{"formula": "rhombohedral GaAlCr2O6", "sg": "R3", "xc": "r2SCAN+U", "conduction-band effective mass [mₑ]": 2.50}
{"formula": "triclinic MgCrO3", "sg": "P-1", "xc": "r2SCAN+U", "compression modulus [GPa]": 178}